Crystal  Case  Functional  Remark  Result
gaseous Ru(CO)4(PH3)  name: tetracarbonyl(phosphine)ruthenium  binary-encounter-Bethe (BEB) theory on G0W0 levels//ωB97X-D3(BJ)  not checked against measurements  peak total electron-impact ionization cross section 22.9 Å²; electron energy at the peak of the ionization cross section 82 eV
β-Si3N4(0001) with a mixed termination of 6.0 NH2 nm⁻² and 6.0 NH nm⁻²  etch step (*N)2(*NH)SiF + HF(g) + MeOH(g) → (*N)2SiF2···*NH2 + CH3OH(g) (HF adding across the Si-N back bond (to *NH), with MeOH as the proton's relay), 1.50 nm² cell  rev-vdW-DF2//r2SCAN+rVV10  r2SCAN+rVV10 missed its lab check on barriers; a higher saddle may lie on the way  activation barrier (from the adsorbed state) 1.29 eV; transition-state energy (relative to the separated reactants) -0.14 eV; reverse barrier (from the adsorbed products) 0.33 eV; overall barrier (largest rise from any state to a later one, desorption included) 1.60 eV
beta-gallium sesquioxide  missing oxygen atom complexed with carbon at the oxygen position (V_O–C_O), on the O site with 4 Ga neighbours at a mean 2.01 Å and the O site with 3 Ga neighbours at a mean 1.87 Å, net spin 1 μB at charge +3 and 0 μB at charge +2  HISS + one-dimensional multiphonon theory with HSE06 coupling  one charge is never the lowest (negative U); the pair isn't bound at some charges; the host also self-traps holes; from an extrapolated curve; the repulsion is overstated; such values missed their lab check badly, and real capture can be far faster  direct multiphonon capture cross-section at 300 K (hole capture at charge +2) 1.2e-23 cm²
decomposition of CH3OH* to CH3O* + H* over Rh(211) in the presence of coadsorbed cyclopentadienyl (Cp) at 1.7 nm⁻²  1.78 nm² cell  harmonic transition-state theory on r2SCAN+rVV10//rev-vdW-DF2  the same calculation in rev-vdW-DF2 missed its lab check on clean surfaces' barriers; the search may have missed a lower arrangement of the layer; any barrier to entering the layer is left out; the slab's lower magnetic state isn't used  log10 of the reaction probability per collision from the gas (300 °C, if the layer doesn't block it) -0.1
wurtzite GaN with 12.5% Ca and 12.5% Ge on the cation sublattice  stress-free, one quasi-random Ga36Ca6Ge6N48 cell, uniform polarization reversal through the layered hexagonal structure  DFT (r2SCAN)  the same calculation in r2SCAN+rVV10 missed its lab check; real films switch at far lower fields  intrinsic coercive field from the path's steepest slope (forward) 40.6 MV/cm; intrinsic coercive field from the path's steepest slope (backward) 40.3 MV/cm
TiSi2(111) surface reaction SiH3CH3* → SiH2CH3* + H* (C54 structure, Si-terminated slab, 15.4 at./nm² of preadsorbed F)  1.36 nm² cell  harmonic transition-state theory on RPBE//rev-vdW-DF2  the layer has a lower arrangement that the search missed; the surface itself rearranges; counts from the reactant's rearranged layer; the top may be too high, as its layer is in a higher form than the reactant's; may include a further rebuilding of the surface  log10 of the reaction probability per collision from the gas (300 °C, if the layer doesn't block it) -31.3
stepped Nb(110) surface with a single Ni adatom at a close-packed step  -  RPBE  the same calculation in r2SCAN+rVV10 missed its lab check on barriers; the slab's magnetism may be an artefact  hopping barrier on the upper terrace 0.377 eV; hopping barrier along the step's foot 0.401 eV; barrier for descending the step by a hop, from its upper edge 0.918 eV; Ehrlich-Schwoebel barrier by a hop (descent saddle less terrace saddle) 0.637 eV; barrier for descending the step by exchange, from its upper edge 0.618 eV; Ehrlich-Schwoebel barrier by exchange (descent saddle less terrace saddle) 0.337 eV
amorphous indium gallium zinc oxide with an atomic ratio of In:Ga:Zn = 4:1:1  O atom (bonded to 2 In and 1 Zn; 3.13 Å from the defect) at an O vacancy with one H 2.6 Å away (charge -1; as H on metal; the missing O was bonded to 3 In and 1 Zn; the metals nearest to the vacant site are Ga at 1.7 Å, In at 1.7 Å, In at 2.5 Å, In at 2.9 Å and Zn at 3.2 Å)  HSE06 on r2SCAN geometries  such values missed their lab check; a learned potential made the glass; metals trap two of the electrons, and in HSE06 such forms are almost never as stable as charge +1  quadrupole coupling C_Q of ¹⁷O 5.36 MHz